Q: What does r²SCAN+U give for NiCo<sub>2</sub>MnO<sub>6</sub> (R3)?
A: The computed band gap is 2.01 eV.

As measured, Bi2MoO6 (Pca21) has a band gap of 2.7 eV (direct, approximate).
Q: What does HSE06 give for Bi<sub>2</sub>MoO<sub>6</sub> (Cmce)?
A: The computed band gap is 0.98 eV.